Simulation summary

kappa-phase Zr9Mo4O3 / r2SCAN meta-GGA (remark: without scattering by electrons; metallic, and in good metals electrons carry most of the heat; the lattice part leaves out scattering by electrons, so may be too high) / κph,a (300 K, r2SCAN BTE) 8.84 W/(m K) / lattice thermal conductivity along the b axis at 300 K (BTE, r2SCAN) 8.84 W/(m K) / κL along c at 300 K (r2SCAN-BTE) 12.01 W/(m K) / r2SCAN-BTE orientationally averaged lattice thermal conductivity at 300 K in the isotopically pure limit 10.46 W/(m K) / largest eigenvalue of κ_lat (r2SCAN, phonon BTE, T = 300 K) 12.01 W/(m K)
Ag2MgSiSe4 in Pc, temperature: 600, bands: hse06, carriers: electrons, doping: 19 / strained cells' stresses (r²SCAN) / longitudinal elastic constant cl (input to AMSET) 71 GPa
PbLa2Se4 in I-42d, (112)-oriented surface / r²SCAN+rVV10 / surface energy 0.67 J/m²
CdAlSbTe in R3m / DD-r²SCANH with spin-orbit coupling / offset of the lowest direct gap above the band gap computed with DD-r²SCANH 0.00 eV